Computed values

| Compound | Symmetry | System | Functional | Remark | Result |
|---|---|---|---|---|---|
| monoclinic AlKSe2 | C2/c | - | HSE06 hybrid DFT | - | calculated energy gap 3.7 eV |
| PtB | P-3m1 | (10-10) surface, 10.6 Å film | SevenNet-0 (machine-learned potential) | - | γ_surf 1.3 J/m^2 |
| V2Ta Laves phase | Fd-3m | In substituting for Ta, on 1 of 8 sublattice sites | r2SCAN+SOC | - | density of states N(E) averaged over approximately E_F ± 0.4 eV 1.019 states/eV per atom |
| MgHgS2 | Pmc21 | (010) surface, 7.0 Å film | DFT (PBEsol) | - | E_vac − E_CBM 4.6 eV |
| orthorhombic Pt2B(010) | Fddd | thickness t = 4.3 Å | r2SCAN+SOC | - | work function Φ 5.6 eV |
| orthorhombic ordered Mg0.5Zn0.5S(010) | Pnma | thickness t = 9.1 Å | r2SCAN+D3(BJ)-ATM | - | ionisation energy 6.1 eV |
| rhombohedral InZn2Ba4(10-11) | R-3m | thickness t = 4.9 Å | vdW-DF | - | work function Φ 0.3 eV |
| orthorhombic Ti4Zr3As4 | Immm | - | BEEF-vdW | - | density of states N(E) averaged over approximately E_F ± 0.4 eV 0.691 states/eV per atom |
| Hf2CN4 | P-3m1 | - | mTASK | - | hole conductivity effective mass (directional harmonic mean) 1.607 m_e |
| AlZn2Au2 | - | (010)-oriented film, slab thickness of about 14 Å, indexed in the ordered cell, Au atoms nearest the surface replaced with Pd | DFT (PBEsol) | doubtful: the cells may differ in a second way, such as a distortion that only some of them made, so their differences needn't come from the stated change | work function Φ 4.5 eV |
| C14 Laves phase Cr2Ti(10-10) | - | thickness t = 4.2 Å | r2SCAN meta-GGA | - | γ_surf 3.1 J/m^2 |
| RbK2I3 | P-3m1 | - | HSE06 hybrid DFT | - | calculated largest energy gap near the Fermi level 4.883 eV; calculated energy gap between occupied and unoccupied states 4.883 eV |